DFT results

crystal; space group; case; method; remark; highest Γ-point phonon frequency [cm⁻¹]
PtS; P42/mmc; -2.4% biaxial strain in the (110) plane, other dimensions held; GFN1-xTB (tight binding); "doubtful: it relaxed to a cell whose proportions differ from the given one's by over 8%; without LO-TO splitting"; 419
BaIn2AgZn; I4mm; -; DFT (PBEsol); without LO-TO splitting; 156